DFT results

YbPdPb (P-62m), (10-10) surface, 6.8 Å film by BEEF-vdW (remark: doubtful: it includes the strain energy of another functional's geometry) → surface energy 0.8 J/m²
ordered In₀.₆Al₀.₄As (C2/m, No. 12) by PBEsol → density of states within about 0.4 eV of the Fermi level 0.451 states/eV per atom
AlNaSe₂ (C2/c, No. 15), (010) surface, t_film = 13.2 Å by MS1 → electron affinity 2.6 eV
Ge₂PbSe₈Sr₃ (C2, No. 5) by r2SCAN → volume 29 Å³ per atom
BiHfPd (P-62m, No. 189) by N12 → volume 20 Å³ per atom
Cd₂RuZn₄ (I4/mmm, No. 139) by HSE06 → volume 17 Å³ per atom
Ba₃FeNb₂O₉ (P-3m1, No. 164) by r2SCAN → formation energy -3.0 eV per atom
BaO₆PbSn₂ (Pmm2, No. 25), neutral point defect Baᵢ, 40 atoms per supercell by HSE06 → calculated widest gap near the Fermi level 1.575 eV, calculated gap between filled and empty levels 0.000 eV
GaMg₃ (Pm-3m, No. 221) by HISS → calculated band gap 0.0 eV
TiBi2 (Fddd) by LDA → density of states within about 0.4 eV of the Fermi level 0.557 states/eV per atom
Mo₄Ta₅ (I4/mmm, No. 139), (100) surface, t_film = 4.8 Å by r2SCAN → density of states within about 0.2 eV of the Fermi level 0.936 states/eV per atom
Au₄HfSc (C2/m, No. 12) by optB88-vdW → density of states within about 0.2 eV of the Fermi level 0.204 states/eV per atom
Co₅Se₈ (F-43m, No. 216), (001) surface, t_film = 9.7 Å by r2SCAN-L (remark: doubtful: it includes the strain energy of another functional's geometry) → surface energy 0.4 J/m²
AuLaSb (P6₃/mmc, No. 194), point defect Bi_Sb, 1-in-12 replacement by PET-OMat-S (machine-learned potential) → substitution energy 0.5 eV
Ag₂Au₂BiSn (I4mm, No. 107), (100) surface, t_film = 6.2 Å by HSE06 (remark: doubtful) → density of states within about 0.2 eV of the Fermi level 0.197 states/eV per atom
FeCo2InN (P2/m) by mBEEF → density of states within about 0.4 eV of the Fermi level 0.408 states/eV per atom, spin polarisation near the Fermi level -52.18 %, largest spin moment on one atom 2.335 μB